First-principles data

a-Al₂O₃ (7.2 OH/nm²), reaction O-H* + MoO2Cl2 → O-MoO2Cl* + HCl at a full inhibitor layer of butylamine (bound by BuNH2 + OH* → C4H10N* + H2O; 3.6 per nm²), 1.11 nm² cell
functional: r²SCAN+rVV10
remark: an unconfirmed saddle; one patch of a glass that a learned potential made; the slab has a lower form
Bader net atomic charge of the reacting O at the saddle point: -1.33 e
Bader net atomic charge of the reacting H at the saddle point: 0.54 e
Bader net atomic charge of the reacting Mo at the saddle point: 2.55 e
Bader net atomic charge of the reacting Cl at the saddle point: -0.63 e

Mo(NtBu)2(NMe2)2 adsorbed on dried amorphous SiO2, with strained, exposed Si and 1.4 free OH per nm², coverage 0.34 per nm², intact
functional: r²SCAN+rVV10
remark: one small patch, and a learned potential made the glass; the surface is metastable, as it has a lower form
substrate deformation energy E_def,sub: 2.87 eV
adsorbate preparation energy: 1.64 eV
interaction energy of the deformed adsorbate and surface: -7.86 eV
nonlocal dispersion component of E_ads: -0.79 eV

the gas-phase dissociation WH2F4 → WHF4 + H
functional: r²SCAN-D4//ωB97X-D3(BJ)
remark: not checked against measurements
bond strength (BDE, 0 K): 2.26 eV

zinc-blende indium antimonide, Zn interstitial defect (Znᵢ), in the growth that favours it most, with chemical potentials relative to the elements of 0 eV for Zn
functional: r²SCAN+rVV10 with HSE06 band edges
remark: an unsure finite-size correction; a lower state may be missing; not checked against measurements
charge-state +2 formation energy (EF at the VB maximum): 0.87 eV
formation energy (EF = Eg/2): 1.23 eV

Ge (germanium) (#227), in uniaxial strain normal to (111), lateral lattice held
functional: DFT-r2SCAN
ΔV/V0 at 1.2% tensile strain: 1.2 %
ΔV/V0 at 3% tensile strain: 3.0 %
ΔV/V0 at 6% tensile strain: 6.0 %
ΔV/V0 at 9% tensile strain: 9.0 %
ΔV/V0 at 12% tensile strain: 12.0 %
ΔV/V0 at 15% tensile strain: 15.0 %

gaseous SiCl2(OiPr)⁺, singlet, cation of: dichloro(isopropoxo)silicon
functional: ωB97X-D3(BJ)
Si partial atomic charge (Hirshfeld): 0.67 e
Hirshfeld charge per Cl atom: 0.09 e
q_Hirshfeld(OiPr): 0.13 e

wurtzite Zn0.67Mg0.33O with S on 4.17% of the anion sites, stress-free, one quasi-random Zn32Mg16O46S2 cell
functional: DFT-r2SCAN
remark: not checked against measurements
c-axis longitudinal acoustic velocity with piezoelectric stiffening: 6.78 km s⁻¹

wurtzite AlN with 16.7% Y on the cation sublattice, (0001) film at -3% biaxial strain, one quasi-random Al40Y8N48 cell, single domain
functional: DFT-PBEsol
remark: not checked against measurements
piezoelectric coefficient e33: 1.21 C/m²
piezoelectric coefficient e31: -0.85 C/m²
piezoelectric coefficient e15: -0.67 C/m²
thin-film piezoelectric stress constant e31,f (clamped): -1.31 C/m²

bare Ru(0001), C atom (bonded to 3 H and C) of intact adsorbed BuNH2, coverage 0.99 per nm²
functional: r²SCAN ΔSCF on r²SCAN+rVV10 geometries
remark: its lab check passed, but had no case like this
binding energy Eb of the carbon 1s level with respect to the Fermi energy after calibration to one experimental line: 284.57 eV

(001)-oriented polar orthorhombic Hf₀.₅Zr₀.₅O₂ film (space group Pca2_1) between two short-circuited RuAl(110) electrodes, 8 cation planes thick, ordered alloy, CsCl-type RuAl strained to fit the film, abrupt single-domain model, polarization counted from cubic fluorite, polarized from bottom to top, with one O vacancy in the outermost layer at the top interface, one per 79 Å², neutral cell, planes counted from the interface that the polarization points away from
functional: r²SCAN+rVV10
remark: not checked against measurements
cation–anion polar displacement along the film normal in cation plane 2: 0.28 angstrom
cation–anion polar displacement along the film normal in cation plane 3: 0.29 angstrom
cation–anion polar displacement along the film normal in cation plane 4: 0.29 angstrom
cation–anion polar displacement along the film normal in cation plane 5: 0.30 angstrom
cation–anion polar displacement along the film normal in cation plane 6: 0.30 angstrom
cation–anion polar displacement along the film normal in cation plane 7: 0.31 angstrom

Al(iPr-amd)(C₂H₅)₂/CoAl(110) (Al/Co termination), iPr-amd: N,N'-diisopropylacetamidinate
functional: detailed balance with unit sticking on r²SCAN+rVV10//rev-vdW-DF2
remark: the same calculation in rev-vdW-DF2 missed its lab check on binding energies; some starts fell apart, so it may be short-lived; the slab's lower magnetic state isn't used
log10 of the desorption rate constant in s⁻¹ at 200 °C: 3.6
log10 of the desorption rate constant in s⁻¹ at 300 °C: 6.7
log10 of the desorption rate constant in s⁻¹ at 400 °C: 8.8

AlMe2(OiPr) adsorbed on bare Ni(111), coverage 1.20 per nm², intact
functional: vdW-DF2
remark: the same calculation in r2SCAN+rVV10 missed its lab check; counts from the monomer, though the vapour can be largely dimers; at best metastable, as a reacted form is lower in r2SCAN+rVV10
E_slab+ads − E_slab − E_ads,free: -0.64 eV

P21/c HfO₂ with 12.5% of the cations replaced by Gd and 12.5% by Ta, stress-free, one quasi-random Hf24Gd4Ta4O64 cell
functional: DFT-HSE06
remark: not checked against measurements
mean optical dielectric constant: 4.33

polar orthorhombic (Pca21) HfO₂ with Ca on 3.12% of the cation sites and compensating vacancies on 1.56% of the O sites, clamped to the polar phase's (001) plane at 0% biaxial strain, in its own lowest orientation, one quasi-random Hf31CaO63 cell
functional: DFT-r2SCAN
remark: not checked against measurements
energy difference from the polar Pca2_1 film, E − E_film(Pca2_1): 0.0 meV per formula unit

clean (010)-oriented NiSi surface (Pnma convention, b shorter than a and c), C atom (bonded to H and C, and to Si of the surface; one of 2 alike) of intact adsorbed C2H2, coverage 0.89 per nm²
functional: r²SCAN ΔSCF on r²SCAN+rVV10 geometries
remark: not checked against measurements; the thin slab distorts; the surface is metastable, as it has a lower form
C 1s binding energy shift vs. C bound to H and C in gaseous C₂H₂, after adding the work function of the adsorbate-free surface: -3.44 eV
initial-state part of the C 1s shift (relative to C bonded to H and C in gaseous C2H2, after adding the adsorbate-free surface's work function): 0.53 eV
final-state (screening) part of the C 1s shift (relative to C bonded to H and C in gaseous C2H2, after adding the adsorbate-free surface's work function): -3.97 eV

amorphous In-Zn-O with In:Zn = 1:1, Zn atom (bonded to 4 O; 2.09 Å from the defect) at an O vacancy holding one H (charge +1; as H on metal; the missing O was bonded to 2 In and 1 Zn; nearest metals In at 2.0 Å, Zn at 2.1 Å, In at 2.2 Å, In at 3.1 Å and Zn at 3.7 Å)
functional: LAK on r²SCAN geometries
remark: such values missed their lab check; a learned potential made the glass
C_Q (e²qQ/h) of ⁶⁷Zn: -23.8 MHz

amorphous Si₃N₄ with 4.3 NH₂ and 4.3 NH per 100 Å² of surface, reaction CoCp(CO)2 → Co(C5H5)(CO)* + CO (CoCp(CO)2 = dicarbonyl(cyclopentadienyl)cobalt), 1.16 nm² cell
functional: r²SCAN+rVV10
remark: its electronic state is in doubt; one patch of a glass that a learned potential made; the slab has a lower form
Bader net atomic charge of the reacting N at the saddle point: -1.89 e
Bader net atomic charge of the reacting Co at the saddle point: 0.89 e
Bader net atomic charge of the reacting C at the saddle point: 0.97 e

amorphous In-Ga-O with In:Ga = 2:1, Ga atom (bonded to 4 O; 1.91 Å from the defect) at an O vacancy holding one H (charge +1; as H on metal; the missing O was bonded to 2 In and 1 Ga; nearest metals Ga at 1.9 Å, In at 2.0 Å, In at 2.1 Å, Ga at 3.4 Å and In at 3.6 Å)
functional: DFT-r2SCAN
remark: not checked against measurements; a learned potential made the glass; without the cell's charged background, about 0.2 eV higher per unit of positive charge; with the core hole its sign may differ
Ga 1s binding energy shift without final-state effects, relative to the Ga average in the defect-free film: 0.07 eV
initial-state Ga 1s core-level shift (CLS) from the same atom's binding energy in the pristine structure: 0.41 eV

a free-standing (100) film of 8 cation layers cut from rock salt (Fm-3m) MgO, 2×2 cell, with 1 × (O added as a peroxide) on each face per 35 Å² cell
functional: r²SCAN+rVV10
remark: not checked against measurements
cation layer 1–2 spacing change vs. bulk (layer 1 at surface, avg. of both sides): 2.2 %
cation layer 2–3 spacing change vs. bulk (layer 1 at surface, avg. of both sides): -0.1 %
cation layer 3–4 spacing change vs. bulk (layer 1 at surface, avg. of both sides): 0.1 %
cation layer 4–5 spacing change vs. bulk (layer 1 at surface, avg. of both sides): 0.0 %

a-InGaZnO₄ (6.9 OH/nm²), Ga atom (in C2H6Ga; bonded to 2 C, and to 2 O of the surface) of reacted GaMe3 (split into C2H6Ga (on O) and CH3 (on Ga)), coverage 0.86 per nm²
functional: PBEsol ΔSCF on r²SCAN+rVV10 geometries
remark: not checked against measurements; one small patch, and a learned potential made the glass; the surface is metastable, as it has a lower form; other products may be lower
Ga 2p3/2 binding energy shift relative to Ga bonded to 3 C in gas-phase trimethylgallium: -1.44 eV

Mo₂N (dimolybdenum nitride) (#141), Ti diffusing by the vacancy mechanism, on Mo's site, paired with a vacancy of Mo
functional: optB86b-vdW on r²SCAN geometries
remark: the same calculation in r2SCAN missed its lab check; the host's order may not be its lowest; the perfect host can distort, which makes this less sure; may not be converged with the cell's size; a lower path may be missing
activation energy of diffusion at a fixed vacancy concentration: 2.84 eV

SiO₂/GaN system (polar GaN orientations), O atom (bonded to 2 Si at 1.61 to 1.63 Å with an angle of 148°; 1.3 Å into the amorphous SiO2 from the interface at the N face (000-1) of GaN) in a stack
functional: HSE06 ΔSCF
remark: atoms' shifts narrowly missed their lab check; one small model of the interface
oxygen 1s binding energy minus its average over the interior of the amorphous SiO₂ layer: -0.28 eV

α-AlF₃(01-12) with a single AlF₃ ad-unit, ligand transfer F* + HBr → Br* + HF, which hands Br to the added Al atom (originally bonded to 5 F), 1.92 nm² cell
functional: rev-vdW-DF2//r²SCAN+rVV10
remark: r2SCAN+rVV10 missed its lab check on barriers; the barrier may be largely the molecule's release from another site
energy barrier from the adsorbed state: 1.45 eV
transition-state energy relative to the separated reactants: 0.62 eV
backward barrier from the adsorbed product state: 0.46 eV

gas-phase reaction Hf(iBu)(NMe2)3 → Hf(NMe2)3 + iBu
functional: a collision-limit estimate on ωB97M-V//PBE0-D3(BJ)
remark: not checked against measurements
log10 of the upper limit to the high-pressure-limit rate constant (s⁻¹) at 200 °C: -15.8
log10 of the upper limit to the high-pressure-limit rate constant (s⁻¹) at 300 °C: -9.4
log10 of the upper limit to the high-pressure-limit rate constant (s⁻¹) at 400 °C: -5.0